Ti4VC4 (I4/m) was studied in optB88-vdW, where its mean density of states in a window of roughly ±0.2 eV centred on E_F equals 0.572 states/eV per atom. ScNi4Cu (F-43m) was studied in WC, where its mean density of states in a window of roughly ±0.2 eV centred on E_F equals 1.048 states/eV per atom. PtTe (R-3m) (-0.8% biaxial strain in the (0001) plane) was studied in r2SCAN+D3(BJ), where its mean density of states in a window of roughly ±0.2 eV centred on E_F equals 0.439 states/eV per atom, its mean magnitude of the group velocity on the Fermi surface equals 8.329 10⁵ m/s, its strain energy equals 1.482 meV per atom and its average of the two in-plane principal stresses (tension taken as positive) equals -1.325 GPa. Within PBEsol, Ni5Sn (Cmmm) is found to have a mean density of states in a window of roughly ±0.2 eV centred on E_F of 1.391 states/eV per atom, a degree of spin polarisation around E_F of -12.08 %, a Voigt–Reuss–Hill shear modulus of 73.93 GPa, a Hill Young's modulus E_H of 197.7 GPa, a largest local magnetic moment (spin contribution) of 0.074 Bohr magnetons and a VRH Poisson's ratio of 0.337. BaZn2GeAl (I4mm) (on the lattice of BaZn2GeSi) was studied in HSE06, where its mean density of states in a window of roughly ±0.2 eV centred on E_F equals 0.289 states/eV per atom. Within r²SCAN, W2Mo (P4/mmm) is found to have a mean density of states in a window of roughly ±0.2 eV centred on E_F of 0.465 states/eV per atom, an isotropically averaged Drude plasma energy of 7.359 eV, a basal-plane Drude plasma energy ħω_p of 7.340 eV, an ω_p ∥ c of 7.397 eV, a direction-averaged resistivity scaling figure of merit (ρ_0λ) of 8.090 10⁻¹⁶ Ω m² and a ρλ figure of merit for basal-plane transport of 8.227 10⁻¹⁶ Ω m². Within SCAN+rVV10, MnAu2Ga (Fm-3m) is found to have a mean density of states in a window of roughly ±0.2 eV centred on E_F of 0.359 states/eV per atom, a mean magnitude of the group velocity on the Fermi surface of 9.573 10⁵ m/s, a degree of spin polarisation around E_F of -21.19 % and a largest local magnetic moment (spin contribution) of 4.121 Bohr magnetons. YZn3Ru2 (Cmmm) (on the lattice of YZn3Co2) was studied in r²SCAN, where its mean density of states in a window of roughly ±0.2 eV centred on E_F equals 0.474 states/eV per atom. Ta4Ti2C3 (P3m1) was studied in r2SCAN+SOC, where its mean density of states in a window of roughly ±0.2 eV centred on E_F equals 0.677 states/eV per atom. Within TASK, TiMoSi2C4 (P3m1) (at 4 GPa) is found to have a mean density of states in a window of roughly ±0.2 eV centred on E_F of 0.184 states/eV per atom. NbRuNiAl (I-4m2) (at 8 GPa) was studied in LDA, where its mean density of states in a window of roughly ±0.2 eV centred on E_F equals 0.641 states/eV per atom and its mean magnitude of the group velocity on the Fermi surface equals 2.442 10⁵ m/s. Mn2Ge (P63/mmc) (+3% shear strain between [0001] and [11-20]) was studied in r²SCAN, where its mean density of states in a window of roughly ±0.2 eV centred on E_F equals 0.500 states/eV per atom, its degree of spin polarisation around E_F equals -23.06 %, its largest local magnetic moment (spin contribution) equals 3.459 Bohr magnetons, its strain energy equals 2.105 meV per atom and its shear stress σ_s equals 1.639 GPa. Within PBEsol, Zr2CoNi (P21/m) is found to have a mean density of states in a window of roughly ±0.2 eV centred on E_F of 0.840 states/eV per atom. Zr2PdSi2 (Immm) was studied in WC, where its mean density of states in a window of roughly ±0.2 eV centred on E_F equals 0.636 states/eV per atom. Within r²SCAN, Ba4ZnIn (P4/mmm) (remark: doubtful) is found to have a mean density of states in a window of roughly ±0.2 eV centred on E_F of 0.715 states/eV per atom. Within HSE06, Zr2AgAl (Pmmm) is found to have a mean density of states in a window of roughly ±0.2 eV centred on E_F of 0.565 states/eV per atom and a mean magnitude of the group velocity on the Fermi surface of 5.097 10⁵ m/s. BaCaZn2Ga2 (P-3m1) was studied in LDA, where its mean density of states in a window of roughly ±0.2 eV centred on E_F equals 0.468 states/eV per atom. Within PBEsol, NbRu7 (Cmm2) is found to have a mean density of states in a window of roughly ±0.2 eV centred on E_F of 0.874 states/eV per atom, a Voigt–Reuss–Hill shear modulus of 180.9 GPa, a Hill Young's modulus E_H of 456.5 GPa, a VRH Poisson's ratio of 0.262, a longitudinal wave velocity of the polycrystalline aggregate of 6.821 km s⁻¹ and a v_t (polycrystal) of 3.875 km s⁻¹. Na2AgAuSe2 (P-6m2) was studied in MS2, where its mean density of states in a window of roughly ±0.2 eV centred on E_F equals 0.036 states/eV per atom. SnIn2S2Te2 (R3m) was studied in r²SCAN, where its mean density of states in a window of roughly ±0.2 eV centred on E_F equals 0.249 states/eV per atom. Within PBEsol, Sr6AuN (C2/m) is found to have a mean density of states in a window of roughly ±0.2 eV centred on E_F of 0.746 states/eV per atom. LaNiZn (P4/nmm) was studied in LDA, where its mean density of states in a window of roughly ±0.2 eV centred on E_F equals 0.693 states/eV per atom. SrCaCu2Si2 (P4mm) was studied in r²SCAN, where its mean density of states in a window of roughly ±0.2 eV centred on E_F equals 0.441 states/eV per atom, its isotropically averaged Drude plasma energy equals 4.267 eV, its basal-plane Drude plasma energy ħω_p equals 5.091 eV, its ω_p ∥ c equals 1.668 eV, its direction-averaged resistivity scaling figure of merit (ρ_0λ) equals 15.91 10⁻¹⁶ Ω m² and its ρλ figure of merit for basal-plane transport equals 11.26 10⁻¹⁶ Ω m². Within r²SCAN, NbTi3Si4 (Pmm2) is found to have a mean density of states in a window of roughly ±0.2 eV centred on E_F of 0.437 states/eV per atom. BaNiSn2 (R-3m) (on the lattice of BaPdSn2) was studied in HSE06, where its mean density of states in a window of roughly ±0.2 eV centred on E_F equals 0.336 states/eV per atom and its mean magnitude of the group velocity on the Fermi surface equals 6.245 10⁵ m/s. Mn2InB2 (Cmmm) was studied in r²SCAN, where its mean density of states in a window of roughly ±0.2 eV centred on E_F equals 0.468 states/eV per atom. Ni4AgIn (Cmmm) was studied in rev-vdW-DF2, where its mean density of states in a window of roughly ±0.2 eV centred on E_F equals 1.283 states/eV per atom. W5TaAl2 (P-4m2) was studied in optB88-vdW, where its mean density of states in a window of roughly ±0.2 eV centred on E_F equals 0.319 states/eV per atom. Within r2SCAN+rVV10, VNi2Ag (P4/mmm) is found to have a mean density of states in a window of roughly ±0.2 eV centred on E_F of 0.909 states/eV per atom and a mean magnitude of the group velocity on the Fermi surface of 3.007 10⁵ m/s. V4GaGe (P4/mmm) (-1% biaxial strain in the (001) plane) was studied in mBEEF, where its mean density of states in a window of roughly ±0.2 eV centred on E_F equals 0.664 states/eV per atom, its strain energy equals 3.008 meV per atom and its average of the two in-plane principal stresses (tension taken as positive) equals -4.398 GPa. Within PBEsol, LaNi2Ga2 (I4/mmm) (on the lattice of LaAg2Ga2) is found to have a mean density of states in a window of roughly ±0.2 eV centred on E_F of 0.850 states/eV per atom. Ta3Nb2Ag (P4/mmm) was studied in r2SCAN+SOC, where its mean density of states in a window of roughly ±0.2 eV centred on E_F equals 0.924 states/eV per atom.